Relaxed structures from a DFT study of Mn on Al's site at the Al core of the 30° Shockley partial in AlAs (F-43m)

They can include metastable forms and reference structures, such as a clean host or a free molecule. Learned potentials proposed many of the starting structures, and made any amorphous part.

The defect in the dipole's cell (Al287As288Mn, charge -1, net moment 5 μB), relaxed in r2SCAN:
576
Lattice="21.4726 -19.6914 0.9582 20.3661 19.6914 -0.876 0 0 16.0645" pbc="T T T"
As 12.511 9.41 -0.376
Al 14.845 10.225 -0.26
Al 28.775 10.252 -0.309
As 17.218 6.138 -0.206
As 24.189 6.135 -0.164
Al 19.539 6.951 -0.169
Al 26.497 6.962 -0.212
As 19.516 9.411 -0.188
As 26.469 9.413 -0.225
Al 21.837 10.23 -0.178
As 14.871 12.694 -0.242
Al 17.206 13.507 -0.164
Al 24.161 13.514 -0.173
As 21.947 2.856 -0.082
Al 17.277 3.678 -0.138
Al 24.251 3.679 -0.096
As 21.842 12.688 -0.148
As 17.266 15.969 -0.086
As 24.193 15.97 -0.099
Al 19.602 16.804 -0.053
Al 15.187 0.398 0.026
Al 22.079 0.401 0.039
As 12.927 -0.441 0.06
Al 26.884 -2.879 0.246
Al 12.979 -2.897 0.257
As 29.332 -6.967 0.391
As 31.671 -3.621 0.395
Al 10.743 -6.252 0.464
Al 31.66 -6.107 0.484
As 10.737 -3.843 0.47
As 8.408 -7.003 0.6
Al 6.141 -2.873 0.73
Al 34.022 -2.823 0.787
As 6.214 -0.411 0.91
Al 3.958 0.425 0.958
As 41.237 -0.423 1.051
As 34.135 -0.349 1.081
Al 38.95 0.417 1.095
As 4.239 2.88 1.206
Al 6.61 3.662 1.289
As 6.656 6.134 1.379
Al 34.539 3.754 1.452
As 34.585 6.198 1.502
Al 9.004 6.92 1.548
As 32.223 3.038 1.636
Al 11.344 10.253 1.61
As 11.431 2.806 1.656
As 13.705 6.129 1.706
Al 29.942 7.037 1.682
As 29.937 9.472 1.689
Al 13.75 3.66 1.778
As 20.71 6.135 1.848
As 27.659 6.15 1.791
Al 16.033 6.947 1.787
Al 23.025 6.952 1.844
As 16.021 9.412 1.759
As 22.996 9.408 1.828
Al 18.349 10.227 1.816
Al 25.31 10.229 1.792
As 18.365 12.689 1.844
As 25.304 12.679 1.821
As 18.463 2.862 1.892
As 25.417 2.86 1.92
Al 20.775 3.677 1.914
Al 27.715 3.692 1.854
Al 20.691 13.511 1.868
As 20.74 15.971 1.945
Al 23.067 16.808 1.931
As 9.537 -0.601 2.02
As 30.049 -0.438 1.982
Al 11.718 0.368 2.031
Al 18.618 0.407 2.044
As 16.326 -0.416 2.068
As 23.238 -0.425 2.068
Al 25.53 0.405 2.06
As 18.752 -16.814 2.187
Al 21.073 -15.985 2.159
As 21.142 -13.525 2.241
As 21.075 -3.694 2.184
Al 16.432 -2.871 2.195
Al 23.387 -2.88 2.196
Al 16.528 -12.683 2.296
Al 23.469 -12.709 2.255
As 16.532 -10.232 2.325
As 23.489 -10.247 2.282
Al 18.845 -9.418 2.281
Al 25.818 -9.44 2.331
As 18.821 -6.964 2.264
As 25.806 -6.977 2.302
Al 14.182 -6.154 2.333
Al 21.135 -6.15 2.251
As 14.138 -3.703 2.273
As 28.086 -3.7 2.288
Al 30.404 -2.845 2.331
Al 32.175 0.685 2.295
Al 28.133 -6.161 2.375
As 30.495 -10.287 2.469
Al 11.898 -9.443 2.454
As 11.889 -7.009 2.474
As 32.835 -6.954 2.519
Al 9.564 -2.965 2.457
Al 7.249 -6.191 2.627
Al 35.176 -6.157 2.708
As 7.255 -3.753 2.698
As 35.227 -3.686 2.778
Al 37.586 -2.885 2.882
Al 7.521 0.382 2.904
As 2.823 -0.419 2.957
Al 0.544 0.42 3.004
As 37.777 -0.425 3.07
Al 35.482 0.399 3.116
As 7.806 2.827 3.3
As 35.659 2.864 3.418
Al 33.434 7.008 3.531
Al 10.183 3.579 3.6
As 10.179 6.073 3.585
As 12.513 9.412 3.64
Al 31.138 3.836 3.69
As 31.104 6.264 3.675
Al 12.507 6.93 3.69
Al 28.778 10.261 3.715
As 14.954 2.854 3.823
As 17.215 6.136 3.81
Al 19.537 6.951 3.848
Al 26.499 6.967 3.802
As 19.516 9.411 3.828
As 26.472 9.419 3.792
Al 14.845 10.229 3.753
Al 21.837 10.231 3.838
As 14.867 12.7 3.768
Al 24.166 13.517 3.844
As 21.951 2.859 3.936
As 28.889 2.864 3.854
Al 17.274 3.675 3.881
Al 24.254 3.682 3.919
As 24.192 6.138 3.855
As 21.846 12.69 3.868
Al 17.203 13.509 3.852
As 17.258 15.973 3.931
As 24.206 15.975 3.917
Al 28.991 0.391 4.031
Al 19.596 16.804 3.964
As 12.837 -0.434 4.103
As 19.793 -0.417 4.064
As 26.695 -0.424 4.088
Al 15.128 0.399 4.053
Al 22.087 0.404 4.064
As 22.219 -16.81 4.158
Al 17.602 -15.987 4.207
Al 24.559 -15.987 4.176
As 17.604 -3.692 4.206
As 24.573 -3.7 4.224
Al 19.907 -2.872 4.182
As 17.669 -13.526 4.287
As 24.628 -13.524 4.263
Al 19.988 -12.703 4.255
Al 26.968 -12.721 4.334
As 20.002 -10.243 4.286
Al 15.375 -9.417 4.343
Al 22.324 -9.428 4.287
As 15.352 -6.968 4.332
As 22.306 -6.968 4.267
Al 24.629 -6.158 4.296
Al 17.658 -6.146 4.272
Al 12.963 -2.886 4.276
Al 26.891 -2.875 4.264
As 13.07 -10.246 4.437
As 26.995 -10.25 4.35
As 29.342 -6.956 4.404
As 31.699 -3.596 4.396
Al 29.331 -9.438 4.453
Al 10.717 -6.178 4.483
Al 31.669 -6.092 4.493
As 10.683 -3.734 4.489
As 8.403 -6.99 4.621
Al 6.165 -2.886 4.744
Al 34.079 -2.863 4.797
As 6.312 -0.423 4.894
Al 32.282 0.673 4.895
Al 4.026 0.416 4.96
As 41.211 -0.421 5.071
Al 38.924 0.417 5.112
As 34.425 -0.444 5.175
As 4.251 2.876 5.218
Al 6.617 3.665 5.296
As 6.659 6.137 5.389
Al 34.573 3.77 5.452
As 34.6 6.209 5.516
Al 9.006 6.92 5.562
Al 11.344 10.254 5.624
As 11.412 2.801 5.675
As 32.289 3.001 5.666
As 13.7 6.123 5.723
Al 29.951 7.024 5.701
As 29.941 9.461 5.709
Al 13.74 3.652 5.798
Al 27.718 3.694 5.845
As 27.663 6.15 5.804
Al 16.029 6.945 5.802
As 16.019 9.41 5.773
As 22.994 9.409 5.844
Al 18.347 10.227 5.831
Al 25.309 10.228 5.809
As 25.301 12.678 5.841
As 18.465 2.863 5.908
As 25.422 2.86 5.934
Al 20.776 3.679 5.929
As 20.71 6.136 5.864
Al 23.024 6.954 5.859
As 18.364 12.689 5.858
Al 20.691 13.512 5.882
Al 23.068 16.811 5.943
As 30.303 -0.358 6.035
As 20.741 15.972 5.958
As 16.334 -0.419 6.06
As 23.256 -0.422 6.091
Al 11.643 0.367 6.1
Al 18.621 0.408 6.051
Al 25.553 0.405 6.08
As 18.746 -16.814 6.199
Al 21.07 -15.984 6.173
As 21.082 -3.69 6.203
Al 16.431 -2.873 6.205
Al 23.395 -2.877 6.214
As 21.142 -13.522 6.255
Al 16.541 -12.677 6.31
Al 23.469 -12.703 6.27
As 16.537 -10.227 6.343
As 23.494 -10.24 6.298
Al 18.85 -9.414 6.298
Al 25.824 -9.43 6.347
As 18.825 -6.96 6.283
As 25.821 -6.963 6.318
Al 14.184 -6.158 6.343
Al 21.139 -6.146 6.269
As 14.139 -3.708 6.277
As 28.124 -3.672 6.297
Al 30.449 -2.804 6.334
Al 28.151 -6.142 6.387
As 30.495 -10.285 6.484
Al 11.899 -9.448 6.453
As 11.889 -7.013 6.458
As 32.835 -6.952 6.532
Al 9.559 -2.973 6.561
Al 7.246 -6.192 6.652
Al 35.181 -6.176 6.735
As 7.247 -3.756 6.732
As 35.236 -3.71 6.813
Al 37.59 -2.889 6.911
As 9.586 -0.592 6.902
As 2.836 -0.414 6.945
Al 0.553 0.421 7.002
Al 7.419 0.402 6.969
As 37.805 -0.429 7.128
Al 35.541 0.451 7.168
As 7.785 2.841 7.318
As 35.683 2.898 7.437
Al 33.439 7.011 7.543
Al 10.173 3.576 7.623
As 10.175 6.071 7.603
Al 31.125 3.778 7.671
As 31.123 6.216 7.685
Al 12.504 6.929 7.706
As 12.511 9.412 7.656
Al 28.775 10.25 7.731
As 14.961 2.853 7.837
As 17.215 6.141 7.826
Al 26.498 6.96 7.816
As 19.514 9.413 7.844
As 26.469 9.412 7.807
Al 14.847 10.221 7.773
As 14.873 12.688 7.791
As 28.869 2.889 7.87
Al 17.275 3.681 7.894
Al 24.255 3.681 7.931
As 24.19 6.136 7.869
Al 19.537 6.954 7.863
Al 21.835 10.232 7.854
As 21.84 12.69 7.884
Al 17.207 13.505 7.87
Al 24.159 13.515 7.86
As 24.191 15.972 7.934
Al 29.061 0.445 7.999
As 21.951 2.858 7.95
As 17.268 15.968 7.952
Al 19.606 16.803 7.983
As 12.924 -0.442 8.092
As 19.784 -0.414 8.081
As 26.769 -0.415 8.09
Al 15.183 0.399 8.059
Al 22.085 0.403 8.079
As 22.22 -16.809 8.17
Al 17.629 -15.974 8.23
Al 24.561 -15.988 8.188
As 17.598 -3.689 8.223
As 24.593 -3.689 8.238
Al 19.903 -2.87 8.197
As 17.678 -13.516 8.306
As 24.629 -13.524 8.275
Al 19.996 -12.696 8.273
Al 26.97 -12.725 8.349
As 20.009 -10.237 8.302
Al 22.33 -9.421 8.303
As 15.346 -6.966 8.349
As 22.316 -6.961 8.283
Al 17.654 -6.144 8.289
Al 24.64 -6.15 8.311
Al 12.978 -2.897 8.29
Al 26.918 -2.872 8.275
As 26.996 -10.252 8.366
Al 15.371 -9.416 8.359
As 29.34 -6.957 8.421
As 31.686 -3.609 8.415
As 13.061 -10.239 8.453
Al 29.33 -9.439 8.469
Al 10.742 -6.252 8.497
Al 31.669 -6.105 8.513
As 10.736 -3.844 8.503
As 8.407 -7.005 8.637
Al 6.139 -2.871 8.763
Al 34.053 -2.895 8.813
As 6.212 -0.409 8.943
Al 3.956 0.426 8.991
As 34.332 -0.428 9.134
As 41.254 -0.424 9.091
Al 38.974 0.422 9.138
As 4.237 2.881 9.238
Al 6.609 3.662 9.321
As 6.655 6.135 9.41
Al 34.606 3.772 9.482
As 34.596 6.209 9.534
Al 9.003 6.92 9.579
Al 11.343 10.252 9.642
Al 32.279 0.661 9.657
As 11.43 2.806 9.688
As 32.28 3.041 9.704
As 13.704 6.129 9.738
Al 29.959 7.007 9.711
As 29.944 9.447 9.719
Al 13.749 3.661 9.81
As 27.664 6.152 9.82
Al 16.032 6.948 9.82
As 16.02 9.412 9.795
Al 25.308 10.229 9.823
As 18.461 2.863 9.923
As 25.42 2.858 9.947
Al 20.773 3.68 9.943
Al 27.709 3.7 9.881
As 20.708 6.137 9.879
Al 23.022 6.954 9.874
As 22.993 9.409 9.859
Al 18.348 10.227 9.85
As 18.364 12.688 9.88
As 25.302 12.68 9.853
Al 20.69 13.511 9.902
As 20.74 15.97 9.982
Al 23.066 16.808 9.965
As 9.535 -0.601 10.052
As 16.323 -0.417 10.099
As 23.278 -0.419 10.093
As 30.193 -0.409 10.103
Al 11.716 0.368 10.063
Al 18.613 0.408 10.074
Al 25.583 0.405 10.084
As 18.758 -16.809 10.224
Al 21.08 -15.981 10.193
As 21.086 -3.688 10.214
Al 16.43 -2.872 10.226
Al 23.4 -2.875 10.226
As 21.146 -13.52 10.273
Al 16.542 -12.677 10.329
Al 23.473 -12.704 10.287
As 23.495 -10.241 10.314
Al 18.85 -9.414 10.313
As 18.826 -6.959 10.295
As 25.819 -6.965 10.335
Al 21.141 -6.145 10.282
As 14.137 -3.705 10.304
As 28.12 -3.679 10.323
As 16.536 -10.228 10.357
Al 25.825 -9.431 10.363
Al 14.181 -6.156 10.365
Al 28.149 -6.149 10.408
Al 30.46 -2.869 10.389
As 30.494 -10.287 10.5
Al 11.9 -9.45 10.484
As 11.889 -7.015 10.505
Al 9.563 -2.965 10.489
As 32.833 -6.954 10.554
Al 7.247 -6.189 10.659
Al 35.179 -6.176 10.748
As 7.254 -3.752 10.731
As 35.231 -3.71 10.825
Al 37.584 -2.889 10.921
Al 7.519 0.382 10.936
As 2.825 -0.419 10.994
Al 0.547 0.42 11.046
As 37.786 -0.425 11.109
Al 35.519 0.452 11.196
As 7.805 2.828 11.331
As 35.673 2.902 11.477
Al 10.182 3.579 11.632
As 10.179 6.072 11.617
Al 33.439 7.003 11.571
As 31.119 6.218 11.704
Al 12.506 6.93 11.723
As 12.511 9.411 11.673
Al 28.78 10.256 11.738
Al 31.111 3.781 11.771
As 17.214 6.136 11.843
Al 26.497 6.968 11.832
As 26.472 9.419 11.821
Al 14.844 10.228 11.791
As 14.865 12.699 11.813
As 14.954 2.854 11.854
As 28.856 2.883 11.896
Al 17.273 3.675 11.912
Al 24.25 3.683 11.945
As 24.19 6.138 11.882
Al 19.536 6.95 11.88
As 19.516 9.41 11.861
Al 21.837 10.23 11.871
As 21.846 12.689 11.9
Al 17.201 13.509 11.887
Al 24.166 13.516 11.876
As 21.948 2.859 11.961
As 17.254 15.972 11.97
As 24.207 15.974 11.95
Al 19.593 16.803 12
As 12.835 -0.435 12.134
As 19.794 -0.417 12.086
As 26.749 -0.418 12.115
Al 15.127 0.398 12.084
Al 22.089 0.403 12.078
Al 29.043 0.444 12.128
As 22.219 -16.81 12.193
Al 24.559 -15.988 12.21
As 17.604 -3.693 12.236
Al 19.907 -2.872 12.21
Al 17.621 -15.974 12.251
As 17.677 -13.515 12.325
As 24.627 -13.524 12.296
Al 19.995 -12.697 12.289
As 20.006 -10.238 12.318
Al 22.327 -9.424 12.319
As 22.311 -6.964 12.298
Al 24.634 -6.154 12.328
Al 17.658 -6.146 12.303
As 24.583 -3.693 12.254
Al 12.962 -2.887 12.307
Al 26.905 -2.875 12.301
Al 26.967 -12.723 12.366
As 26.994 -10.252 12.383
Al 15.374 -9.419 12.376
As 15.352 -6.969 12.363
As 29.338 -6.962 12.44
As 13.068 -10.251 12.469
Al 29.33 -9.442 12.486
Al 10.717 -6.18 12.513
Al 31.666 -6.102 12.535
As 10.682 -3.736 12.519
As 31.695 -3.611 12.463
As 8.404 -6.994 12.648
Al 6.165 -2.885 12.776
Al 34.075 -2.854 12.833
As 6.313 -0.423 12.927
Al 4.028 0.416 12.995
As 34.314 -0.422 13.105
As 41.205 -0.422 13.11
Al 38.915 0.415 13.16
As 4.252 2.875 13.251
Al 6.617 3.664 13.329
As 6.659 6.135 13.421
Al 34.551 3.786 13.521
As 34.602 6.223 13.56
Al 9.005 6.919 13.595
As 11.413 2.8 13.707
As 32.272 3.012 13.733
Al 29.951 7.021 13.725
As 29.94 9.459 13.73
Al 11.343 10.251 13.659
Al 13.741 3.651 13.83
As 13.7 6.122 13.756
As 27.657 6.157 13.834
Al 16.029 6.944 13.836
As 16.019 9.409 13.808
Al 25.309 10.227 13.84
As 18.465 2.862 13.938
Al 27.693 3.704 13.905
As 20.711 6.135 13.895
Al 23.025 6.952 13.891
As 22.995 9.407 13.875
Al 18.348 10.226 13.865
As 18.365 12.688 13.891
As 25.302 12.677 13.871
Al 20.692 13.511 13.915
As 25.404 2.858 13.96
Al 20.776 3.677 13.96
As 20.742 15.97 13.991
Al 23.068 16.81 13.975
As 16.334 -0.419 14.089
As 23.24 -0.425 14.103
As 30.173 -0.42 14.146
Al 11.644 0.367 14.132
Al 18.623 0.407 14.076
Al 25.532 0.402 14.088
As 18.747 -16.816 14.242
Al 21.07 -15.986 14.211
As 21.077 -3.692 14.232
Al 16.431 -2.874 14.235
Al 23.39 -2.879 14.241
As 21.14 -13.525 14.29
Al 16.543 -12.671 14.348
Al 23.467 -12.707 14.304
As 23.488 -10.246 14.33
Al 18.85 -9.413 14.331
As 18.823 -6.959 14.314
Al 21.137 -6.148 14.3
As 14.139 -3.708 14.308
As 28.092 -3.705 14.34
Mn 32.411 0.606 14.31
As 16.537 -10.222 14.377
Al 25.817 -9.441 14.38
As 25.806 -6.978 14.351
Al 14.183 -6.158 14.374
Al 28.133 -6.165 14.425
Al 30.408 -2.844 14.403
As 30.494 -10.288 14.517
Al 11.898 -9.448 14.485
As 11.889 -7.014 14.488
As 32.832 -6.958 14.572
Al 9.56 -2.974 14.593
Al 7.247 -6.194 14.68
Al 35.171 -6.161 14.773
As 7.249 -3.757 14.762
As 35.214 -3.692 14.861
Al 37.571 -2.889 14.944
As 9.588 -0.593 14.934
As 2.836 -0.416 14.978
Al 0.552 0.418 15.037
Al 7.421 0.401 15.002
As 37.751 -0.427 15.158
Al 35.464 0.427 15.176
As 7.786 2.841 15.351
As 35.666 2.883 15.482
As 10.175 6.07 15.635
Al 33.425 7.016 15.585
Al 10.174 3.576 15.655
Al 31.098 3.821 15.711
As 31.099 6.254 15.727
Al 12.504 6.929 15.739
As 14.963 2.853 15.87
As 28.847 2.878 15.899
Al 28.925 0.414 16.043
As 19.779 -0.417 16.108
As 26.653 -0.43 16.122
As 22.222 -16.812 16.205
Al 24.562 -15.99 16.221
Al 19.901 -2.872 16.228
Al 17.608 -15.981 16.265
As 17.672 -13.521 16.341
As 24.627 -13.527 16.308
Al 19.989 -12.702 16.307
As 20.003 -10.243 16.335
Al 22.323 -9.429 16.336
As 22.304 -6.971 16.315
Al 24.626 -6.162 16.345
Al 17.653 -6.144 16.321
As 17.596 -3.69 16.254
As 24.567 -3.703 16.271
Al 26.969 -12.729 16.382
As 26.992 -10.258 16.399
Al 15.369 -9.414 16.394
As 15.345 -6.964 16.381
As 13.058 -10.233 16.487
Al 29.327 -9.446 16.503
